[PBEsol on HSE06 geometries] 4H-silicon carbide (P63mc, no. 186), substitutional N on the C site adjacent to substitutional Ti on the Si site, 4H polytype, charge 0, spin 1/2, on the hexagonal site of C and the quasi-cubic site of Si, about Cs symmetry, nucleus: Ti with 3 C at 2.01 to 2.13 Å and 1 N at 2.11 Å, part of the defect and with the most spin: ∫(ρ↑ − ρ↓) dV over the atom's Voronoi cell = 0.666 electrons
[r2SCAN on HSE06 geometries] wurtzite gallium nitride, substitutional In on the Ga site adjacent to F in an interstitial position, charge 0, spin 1/2, about C1 symmetry, nucleus: In with 4 N at 2.12 to 2.14 Å, part of the defect, 3.44 Å from the atom with the most spin (remark: this charge is never the stable one): ∫(ρ↑ − ρ↓) dV over the atom's Voronoi cell = 0.000 electrons
[r2SCAN on HSE06 geometries] alpha-quartz silica (P3221, no. 154), substitutional C on the Si site adjacent to substitutional Hf on the Si site, charge +1, spin 1/2, about C1 symmetry, nucleus: Si with 4 O at 1.59 to 1.68 Å, 1.68 Å from the atom with the most spin: ∫(ρ↑ − ρ↓) dV over the atom's Voronoi cell = -0.011 electrons
[PBEsol on HSE06 geometries] β-Si3N4 (P63/m), Tc on Si's site, charge 0, spin 1/2, about Cs symmetry, nucleus: Si with 4 N at 1.71 to 1.75 Å, 3.01 Å from the atom with the most spin, mean of 2 alike: ∫(ρ↑ − ρ↓) dV over the atom's Voronoi cell = 0.005 electrons
[HSE06] zinc-blende GaP (F-43m), O on P's site next to interstitial H, charge +1, spin 1/2, about Cs symmetry, nucleus: Ga with 4 P at 2.36 Å, 3.74 Å from the atom with the most spin (remark: this charge is never the stable one): ∫(ρ↑ − ρ↓) dV over the atom's Voronoi cell = 0.019 electrons, site-projected net spin of s character (PAW sphere) = 0.005 electrons, atomic p spin population ρp (PAW sphere) = 0.009 electrons, Nd↑ − Nd↓ in the atom's PAW sphere = 0.004 electrons
[r2SCAN on HSE06 geometries] sinoite (disilicon dinitride oxide), substitutional Al on the Si site adjacent to substitutional P on the Si site, charge -1, spin 1/2, about C1 symmetry, nucleus: Si with 1 O at 1.62 Å and 3 N at 1.71 to 1.73 Å, 2.98 Å from the atom with the most spin (remark: this charge is never the stable one): ∫(ρ↑ − ρ↓) dV over the atom's Voronoi cell = 0.008 electrons
[r2SCAN on HSE06 geometries] C (Fd-3m), Al on C's site next to Be on C's site, charge 0, spin 1/2, about Cs symmetry, nucleus: C with 4 C at 1.53 to 1.54 Å, 2.41 Å from the atom with the most spin, mean of 2 alike: ∫(ρ↑ − ρ↓) dV over the atom's Voronoi cell = 0.033 electrons
[DD-PBE0 on HSE06 geometries] rutile SnO2 (P42/mnm), In on Sn's site next to interstitial H, charge +1, spin 1/2, about C1 symmetry, nucleus: Sn with 6 O at 2.00 to 2.17 Å, 2.17 Å from the atom with the most spin: ∫(ρ↑ − ρ↓) dV over the atom's Voronoi cell = -0.006 electrons
[r2SCAN on HSE06 geometries] diamond cubic silicon, substitutional S adjacent to substitutional Sn, charge +1, spin 1/2, about C3v symmetry, nucleus: Si with 3 Si at 2.34 to 2.35 Å and 1 S at 2.41 Å, with the most spin, mean of 3 alike (remark: probably depends on the cell's size): ∫(ρ↑ − ρ↓) dV over the atom's Voronoi cell = 0.122 electrons
[PBEsol on HSE06 geometries] hexagonal La2O3 (P-3m1), F on O's site next to a vacancy of O, charge -3, spin 1, on the O site with 6 La at a mean 2.73 Å and the O site with 4 La at a mean 2.39 Å, about C1 symmetry, nucleus: La with 6 O at 2.41 to 3.16 Å, 3.75 Å from the atom with the most spin (remark: the ground state is unsure): ∫(ρ↑ − ρ↓) dV over the atom's Voronoi cell = 0.232 electrons
[r2SCAN on HSE06 geometries] cubic yttrium oxide, substitutional F on the O site adjacent to a missing O atom, charge 0, spin 1/2, about C1 symmetry, nucleus: F with 4 Y at 2.33 to 2.58 Å, part of the defect, 2.58 Å from the atom with the most spin: ∫(ρ↑ − ρ↓) dV over the atom's Voronoi cell = 0.051 electrons
[DD-PBE0 on HSE06 geometries] HfO2 (Pca21), Zr on Hf's site next to Zr on Hf's site, charge -1, spin 1/2, about C1 symmetry, nucleus: Zr with 7 O at 2.08 to 2.40 Å, part of the defect, 3.23 Å from the atom with the most spin (remark: the electron may be partly the host's own): ∫(ρ↑ − ρ↓) dV over the atom's Voronoi cell = 0.285 electrons
[DD-PBE0 on HSE06 geometries] beta-gallium oxide (C2/m, no. 12), substitutional Be on the Ga site adjacent to substitutional Be on the Ga site, charge -1, spin 1/2, on the Ga site with 4 O at a mean 1.84 Å and the Ga site with 4 O at a mean 1.84 Å, about Cs symmetry, nucleus: Ga with 6 O at 1.92 to 2.12 Å, 2.12 Å from the atom with the most spin: ∫(ρ↑ − ρ↓) dV over the atom's Voronoi cell = -0.007 electrons
[PBEsol on HSE06 geometries] periclase (magnesium oxide), substitutional Os on the Mg site, charge -1, spin 1/2, about D4h symmetry, nucleus: Os with 6 O at 2.19 to 2.43 Å, part of the defect and with the most spin: ∫(ρ↑ − ρ↓) dV over the atom's Voronoi cell = 0.528 electrons
[DD-PBE0 on HSE06 geometries] zinc-blende GaAs (F-43m), Si on As's site next to Zn on Ga's site, charge -1, spin 1/2, about C3v symmetry, nucleus: Ga with 1 Si at 2.38 Å and 3 As at 2.46 to 2.49 Å, 2.38 Å from the atom with the most spin, mean of 3 alike: ∫(ρ↑ − ρ↓) dV over the atom's Voronoi cell = 0.014 electrons
[HSE06] zinc-blende Si0.5Ge0.5 (F-43m, no. 216), substitutional Hg on the Si site, an ordered alloy, charge -1, spin 1/2, about Cs symmetry, nucleus: Ge with 3 Si at 2.37 to 2.38 Å and 1 Hg at 2.63 Å, with the most spin (remark: sensitive to the k-mesh): ∫(ρ↑ − ρ↓) dV over the atom's Voronoi cell = 0.294 electrons, site-projected net spin of s character (PAW sphere) = 0.016 electrons, atomic p spin population ρp (PAW sphere) = 0.159 electrons, Nd↑ − Nd↓ in the atom's PAW sphere = 0.001 electrons